{"compound": "elemental rhodium", "system": "zirconium substitutional, 1 in 27", "method": "r2SCAN", "a [Å]": 3.821, "mean distance between the dopant and its 12 nearest neighbours [Å]": 2.706, "volume change per atom [%]": 1.668}
{"compound": "Ta2TiSi2", "space_group": "No. 127", "system": "germanium replacing silicon, 1 in 12", "method": "PBEsol", "DOS near E_F (about ±0.4 eV) [states/eV per atom]": 0.363}
{"compound": "Sb2SeTe2", "system": "neutral tellurium-on-antimony antisite defect (next to 2 Se and 4 Te) in a sheet, 20-atom cell", "method": "HSE06", "remark": "doubtful: a missing or small moment may come from starting with too little spin, or none", "computed largest spacing between adjacent energy levels near the Fermi level [eV]": 0.493, "M_tot per cell [μB]": 0.000, "maximum local spin moment [μB]": 0.000}
{"compound": "Zn2AgAu2Ca", "space_group": "No. 164", "system": "(10-10)-oriented surface, 7.7 Å film", "method": "LDA", "remark": "doubtful: it includes the strain energy of another functional's geometry", "γ_surf [J/m²]": 1.70}
{"compound": "WLa2N4", "space_group": "No. 70", "method": "PBEsol", "average volume per atom [Å^3/atom]": 16.6}
{"compound": "Ni4Ti3ZrGe4", "space_group": "No. 215", "method": "RPA@r²SCAN", "E_f [eV per atom]": -0.70}
{"compound": "yttrium chromate(V)", "space_group": "No. 141", "method": "BLYP", "DOS near E_F (about ±0.4 eV) [states/eV per atom]": 0.405, "spin polarization near the Fermi level [%]": 95.28, "maximum local spin moment [μB]": 0.900}
{"compound": "Bi2RhY", "space_group": "No. 129", "method": "LDA", "DOS near E_F (about ±0.4 eV) [states/eV per atom]": 0.674}
{"compound": "Bi3TeSe3", "space_group": "No. 11", "system": "(010)-oriented surface, 10.1 Å film", "method": "PBEsol", "work function φ [eV]": 4.27}
{"compound": "molybdenum monoboride", "space_group": "No. 141", "system": "(100)-oriented surface, 7.8 Å film", "method": "HSE06", "computed band-gap energy [eV]": 0.00, "observed": "bulk MoB (α, I41/amd): band gap 0 eV (metallic, no gap)"}
{"compound": "Tl3Ca", "space_group": "No. 221", "system": "(111)-oriented surface, 5.5 Å film", "method": "LDA", "remark": "doubtful: it includes the strain energy of another functional's geometry", "γ_surf [J/m²]": 0.54}
{"compound": "Pt3CoCa2Si4", "space_group": "No. 115", "system": "neutral cobalt-on-silicon antisite defect (site 2 of 3), 30-atom cell", "method": "LDA", "DOS near E_F (about ±0.4 eV) [states/eV per atom]": 0.614, "spin polarization near the Fermi level [%]": -7.66, "maximum local spin moment [μB]": 1.265}
{"compound": "ordered In0.125Al0.875N", "space_group": "No. 8", "method": "revPBE0", "computed largest spacing between adjacent energy levels near the Fermi level [eV]": 5.319, "computed electronic gap between occupied and empty levels [eV]": 5.319}
{"compound": "NbMo2TiC4", "space_group": "No. 2", "system": "neutral niobium vacancy, 32-atom cell", "method": "HSE06", "DOS near E_F (about ±0.4 eV) [states/eV per atom]": 0.255}
{"compound": "Cu3Si2", "space_group": "No. 166", "system": "neutral silicon-on-copper antisite defect (next to 6 Cu and 6 Si), 35-atom cell, Si-rich", "method": "r2SCAN", "formation energy [eV]": 1.56}
{"compound": "Y8C3NS4", "space_group": "No. 166", "system": "neutral sulfur vacancy (site 2 of 2), 32-atom cell, from the pure elements", "method": "SOGGA", "remark": "doubtful: it includes the strain energy of another functional's geometry", "formation energy [eV]": 4.64}